First-principles data

a-InGaZnO (In:Ga:Zn = 5:1:6), Zn atom (neighbours O at 1.97, 2.00 and 2.08 Å; H at 1.66 Å; nearest metal Zn at 3.00 Å; 1.66 Å from the defect) at an O vacancy holding one H (charge -1; as H on metal; the missing O was bonded to 1 In, 1 Ga and 2 Zn; nearest metals Ga at 1.5 Å, Zn at 1.9 Å, In at 2.0 Å, Zn at 2.7 Å and Zn at 2.8 Å) / HSE06 on r2SCAN geometries (remark: such values missed their lab check; a learned potential made the glass; it may ionize in a larger cell; metals trap two of the electrons, and in HSE06 such forms are almost never as stable as charge +1) / quadrupole coupling C_Q of ⁶⁷Zn 6.9 MHz / field-gradient asymmetry η 0.16
amorphous In-Ga oxide (In:Ga = 1:5), O atom (bonded to 3 Ga; 3.96 Å from the defect) at an O vacancy (charge 0; the missing O was bonded to 1 In and 2 Ga; nearest metals Ga at 1.3 Å, Ga at 1.4 Å, In at 2.6 Å, Ga at 3.3 Å and In at 3.7 Å) / HSE06 on r2SCAN geometries (remark: such values missed their lab check; a learned potential made the glass) / quadrupole coupling C_Q of ¹⁷O 5.79 MHz
germanium, complex of a lattice vacancy and the F interstitial, at the measured lattice, charge 0, spin 1/2, about Cs symmetry, nucleus: Ge with 3 Ge at 2.43 to 2.46 Å and 1 F at 2.80 Å, with the most spin / r2SCAN on HSE06 geometries (remark: sensitive to the k-mesh; the isotropic part lacks core polarization) / isotropic ⁷³Ge hyperfine coupling a -183 MHz / axial ⁷³Ge hyperfine coupling b (A∥ = a + 2b) -22.9 MHz
aluminum arsenide, Zn on the Al site, charge -1, atom: As with 3 Al at 2.43 Å and 1 Zn at 2.46 Å, 2.5 Å from the defect / DFT (r2SCAN) / Bader charge of As (ground state) -1.78 e / change in the Bader charge of As (from the perfect crystal) 0.24 e
α-cristobalite SiO2(101) with 4.9 single silanols per nm², etch step (*O)3Si(CH3) + CF3(g) → (*O)3Si(CH2•) + CHF3(g) (CF3• taking H), 1.63 nm² cell / r2SCAN+rVV10 / highest occupied level of the slab (before the step, relative to vacuum) -7.98 eV / lowest unoccupied level of the slab (before the step, relative to vacuum) -1.35 eV / change in the cell's outward dipole (at the transition state, from the surface before the step) -0.12 e Å
Mo (Im-3m), Al-H pair (Al on Mo's site and interstitial H), 108-site supercell / DFT (r2SCAN) (remark: not checked against measurements; only an order of magnitude, with no vibrational entropy) / log10 of the equilibrium pairing constant (the pairs' concentration over the product of the lone atoms', all per host atom, in dilute solution at 100 °C) 2.2 / log10 of the equilibrium pairing constant (the pairs' concentration over the product of the lone atoms', all per host atom, in dilute solution at 400 °C) 1.8
bare monoclinic ZrO2(-111), ordered monolayer of the thiol C11H22S (R-SH → RS* + H*, R = undec-10-enyl, H* on a surface anion), 4.51 molecules per nm², 2 per cell / rev-vdW-DF2 (remark: not checked against measurements; protons moved, so the layer isn't quite the equation's product) / reaction energy per molecule (from the uncoated surface and the gas, negative if favourable) -1.87 eV / reaction energy per area (from the uncoated surface and the gas, negative if favourable) -8.4 eV/nm²
Ta diffusion along the coincidence interface of Ru(0001) with Ta-terminated WC-type TaN(0001), matched at 16:13 surface cells, rotated by 13.9°, TaN strained by 2.2% and 2.2% / DFT-PBEsol (remark: the same calculation in r2SCAN missed its lab check; an idealized interface; metastable, as the host can rebuild around the defect) / activation energy including any defect formation (along [2-1-10]) 4.16 eV / activation energy including any defect formation (along [01-10]) 4.16 eV / activation energy in the easiest direction minus the bulk's -1.20 eV / activation energy in the easiest direction minus the bulk's, plus the segregation energy -1.42 eV
GaN(10-10), with one NH2 on each top Ga and one H on each top N, surface N atom (bonded to 3 H and Ga; donating an H bond to N, donating an H bond to O; 0.1 Å above the adsorbate-free surface's top heavy atom) beside reacted acetic acid (split into C2H3O2 (with no bond to the surface) and H (on N)), coverage 1.01 per nm² / r2SCAN+rVV10 (remark: other products may be lower) / shortest bond length N-H 1.02 Å / longest bond length N-H 1.06 Å / bond length N-Ga 1.97 Å / hydrogen-bond length from H to its acceptor (donated to N) 1.81 Å / hydrogen-bond length from H to its acceptor (donated to O) 1.67 Å
a-InGaZnO (In:Ga:Zn = 1:3:2), Ga atom (bonded to 4 O at 1.82 to 1.92 Å), defect-free, quenched sample 8 / LAK on r2SCAN geometries (remark: such values missed their lab check; a learned potential made the glass) / quadrupole coupling C_Q of ⁷¹Ga 20.7 MHz
a-InGaZnO (In:Ga:Zn = 1:1:4), O atom (bonded to 1 Ga and 2 Zn; 3.63 Å from the defect) at an O vacancy holding one H (charge -1; as H on metal; the missing O was bonded to 1 Ga and 2 Zn; nearest metals Zn at 1.4 Å, Ga at 1.8 Å, Zn at 2.0 Å, Zn at 3.4 Å and In at 3.6 Å) / LAK on r2SCAN geometries (remark: such values missed their lab check; a learned potential made the glass; it may ionize in a larger cell; metals trap two of the electrons, and in HSE06 such forms are almost never as stable as charge +1) / quadrupole coupling C_Q of ¹⁷O 3.63 MHz
Pt(CO)₂⁻ formation by DEA to Pt(CO)₂(py) with loss of pyridine in the gas phase, py: pyridine / ωB97M-V//ωB97X-D3(BJ) (remark: not checked against measurements) / thermochemical threshold energy at 0 K -0.26 eV
OH-terminated β-Ga₂O₃(010) with 5.8 terminal OH/nm² plus 5.8 bridging OH/nm², reaction O-H* + Ga(NMe2)3 → O-Ga(NMe2)2* + HNMe2 (first ligand exchange), 1.37 nm² cell / r2SCAN+rVV10 (remark: not checked against measurements; a surface atom is also pulled from its site; other bonds change too) / reaction energy (from the separated reactants to the separated products) -1.75 eV / desorption energy of the gaseous product 0.18 eV
zinc-blende Ge₀.₅Si₀.₅, O on the Ge site, ordered model, charge -1, 1 unpaired electron, O relaxed off the site, like an interstitial beside a vacancy, no free-carrier scattering, 1e20 defects/cm³ / r2SCAN + T-matrix and Boltzmann transport (remark: this method missed its lab check on dopants that give free carriers; leaves out scattering by the defect's spin or reorientation; the real, disordered material conducts heat much less well) / mean phonon-defect scattering rate (0.5 THz) 0.074 ns⁻¹ / mean phonon-defect scattering rate (1 THz) 1.3 ns⁻¹ / mean phonon-defect scattering rate (1.5 THz) 10 ns⁻¹ / mean phonon-defect scattering rate (2 THz) 72 ns⁻¹ / mean phonon-defect scattering rate (3 THz) 100 ns⁻¹ / mean phonon-defect scattering rate (4 THz) 110 ns⁻¹
a-InGaZnO (In:Ga:Zn = 3:1:1), In atom (bonded to 6 O at 2.07 to 2.34 Å), defect-free, quenched sample 6 / LAK on r2SCAN geometries (remark: such values missed their lab check, which had only other elements; a learned potential made the glass) / quadrupole coupling C_Q of ¹¹⁵In -231 MHz
tantalum disilicide (No. 180), potassium impurity atoms dissolved, rich limits set by the pure elements or spontaneous vacancies, ignoring other compounds / RPBE on r2SCAN geometries (remark: the same calculation in r2SCAN missed its lab check) / equilibrium activation energy of diffusion by Si vacancies, from its most stable site (Ta-rich) 1.71 eV / equilibrium activation energy of diffusion by Si vacancies, from its most stable site (Si-rich) 3.56 eV
bare W(110), F atom (bonded to C; one of 3 alike) of intact adsorbed CF3COOH, coverage 0.88 per nm² / PBEsol ΔSCF on r2SCAN+rVV10 geometries (remark: not checked against measurements) / core-level F 1s binding-energy shift (relative to F bonded to C in gaseous CF3COOH, after adding the adsorbate-free surface's work function) -1.92 eV
indium gallium oxide (amorphous, 3 In per 1 Ga), O atom (bonded to 2 In and 1 Ga at 1.90 to 2.18 Å) (the lower in coupling of 2 such), defect-free, quenched sample 8 / r2SCAN with semicore states (remark: such values missed their lab check; a learned potential made the glass; the sign means little, as η is near 1) / quadrupole coupling C_Q of ¹⁷O -3.09 MHz
SiH2I adsorbed on Si-terminated tetragonal WSi2(112) precovered with 14.5 F per nm², 1.24 nm² cell / optB88-vdW//rev-vdW-DF2 (remark: the same calculation in rev-vdW-DF2 missed its lab check on clean surfaces; the surface itself rearranges; the layer rearranges into a lower form than its reference; an adsorbed state may be short-lived; the layer has a lower arrangement that the search missed; may include a further rebuilding of the surface) / change in adsorption energy from the clean surface (positive if weaker) 1.08 eV
alpha-Al2O3 (R-3c), C on Al's site next to La on Al's site, charge +1, C1 symmetry, local vibrational mode: the highest of 3 / RPBE at r2SCAN's lattice (remark: its lab check passed, but had no case like this) / harmonic wavenumber 1420 cm-1
diffusion of the interstitial H in bulk C11b MoSi2 / RPBE (remark: not checked against measurements) / migration barrier 0.36 eV
O vacancy with 2 N in place of 2 O beside it near the interface of orthorhombic Hf0.5Zr0.5O2(100) on amorphous Al2O3, 0.7 Å into the amorphous Al2O3 from interface 1 / TASK (remark: one site in one model; a metastable level in HSE06; the same calculation in HSE06 missed its lab check) / transition level above valence band of orthorhombic Hf0.5Zr0.5O2 (+2/+1) 1.88 eV / transition level above valence band of orthorhombic Hf0.5Zr0.5O2 (+1/0) 1.69 eV
aminated monoclinic HfO2(001), with 3.8 bridging NH2 and 3.8 bridging OH per nm², after adding 3.8 HF per nm², one impact of a neutral 50 eV Ar atom, incident along the normal, on a line that passes 0.12 Å from F 0.3 Å above the top and 1.94 Å from Hf 0.8 Å below the top, slab at 0 K / DFT (r2SCAN) (remark: not checked against measurements; one trajectory, not a mean) / lasting energy change (of the relaxed slab and whatever left it, at rest, over the untouched slab and the free projectile) 3.17 eV
reaction Ir(hfac)(CO)2* → Ir(hfac)(CO)* + CO* on Ir(211) precovered with 5.5 CH3 per nm², 1.82 nm² cell, hfac: hexafluoroacetylacetonate / RPBE//rev-vdW-DF2 (remark: the saddle has no imaginary mode on a rigid slab; the top lies below the separated reactants or products) / energy of the transition state relative to the gas-phase reactant 0.94 eV / energy of the transition state less that on the clean surface, both relative to the gas 2.58 eV
Al(iPr-amd)(C₂H₅) adsorbed at the Al-terminated Ni₂Al₃(101̄1) surface, iPr-amd: N,N'-diisopropylacetamidinate / rev-vdW-DF2 / longest C-N bond length within the adsorbate 1.57 Å
reaction TaHCp2* → TaCp2* + H* on N-terminated ε-TaN(10-11) / RPBE//rev-vdW-DF2 (remark: an adsorbate's ring lies on the surface, and has nearly left its metal) / activation barrier from the adsorbed reactant 0.50 eV
borophosphosilicate glass (BPSG) with 3 B and 2 P atoms per 14 Si atoms (Si₂₈B₆P₄O₇₅ cell), reaction B-O + H2S → B-SH + H-O of one molecule with one B-O bond, at one 1.36 Å bond picked for a low product, with the attacked B bonded to 3 O, and the leaving O to 1 B and 1 Si at an angle of 149° to the bond / transition-state theory on r2SCAN+rVV10 (remark: not checked against measurements; the glass is a bond-switching model; no tunnelling or back reaction) / log10 of the prefactor in s⁻¹ (including the zero-point term, 25 °C) 13.2 / log10 of the rate constant in s⁻¹ (once the molecule is beside the bond, 400 °C) -0.8 / log10 of the rate per bond in s⁻¹ (in equilibrium with the gas at 1 bar, 400 °C) -6.2 / log10 of the prefactor in s⁻¹ (including the zero-point term, 400 °C) 12.4 / log10 of the rate constant in s⁻¹ (once the molecule is beside the bond, 900 °C) 4.6 / log10 of the rate per bond in s⁻¹ (in equilibrium with the gas at 1 bar, 900 °C) -1.3
Ti3SiC2 (P63/mmc), Rh on Si's site / DFT (r2SCAN) (remark: not checked against measurements) / solution energy (against bulk Rh and bulk Si) 0.14 eV
diffusion of In along the Σ11 (113)[11̄0] symmetric tilt GB in fcc Cu / DFT (r2SCAN) (remark: this method missed its lab check) / activation energy including any defect formation (along [1-10]) 1.35 eV / activation energy including any defect formation (along [33-2]) 1.70 eV / activation energy in the easiest direction minus the bulk's -0.35 eV / activation energy in the easiest direction minus the bulk's, plus the segregation energy -0.73 eV
indium gallium oxide (amorphous, 1 In per 2 Ga), Ga atom (bonded to 4 O; 3.10 Å from the defect) at an O vacancy (charge +2; the missing O was bonded to 3 Ga; nearest metals Ga at 1.9 Å, Ga at 2.1 Å, Ga at 2.4 Å, Ga at 3.1 Å and In at 3.3 Å) / DFT (r2SCAN) (remark: not checked against measurements; a learned potential made the glass; without the cell's charged background, about 0.2 eV higher per unit of positive charge; with the core hole its sign may differ) / initial-state Ga 1s binding-energy shift (relative to its element's mean in the defect-free film) 0.09 eV / initial-state Ga 1s binding-energy shift (relative to the same atom without the defect) 0.11 eV
pristine MgO (100) facet, F atom (bonded to B, and to Mg of the surface; one of 2 alike) of intact adsorbed BF3, coverage 0.71 per nm² / r2SCAN+rVV10 / bond length F-B 1.43 Å / bond length F-Mg (to the surface) 2.06 Å / height above the adsorbate-free surface's top heavy atom 2.0 Å
gallium zinc oxide (amorphous, 5 Ga per 1 Zn), O atom (bonded to 1 Ga and 2 Zn; 3.92 Å from the defect) at interstitial H (charge +1; as a hydroxyl; nearest metals Ga at 2.3 Å, Zn at 2.3 Å, Ga at 2.6 Å, Ga at 2.7 Å and Ga at 2.8 Å) / DFT (r2SCAN) (remark: such values missed their lab check; a learned potential made the glass; includes a lasting rearrangement of the glass) / quadrupole coupling C_Q of ¹⁷O 5.35 MHz / field-gradient asymmetry η 0.34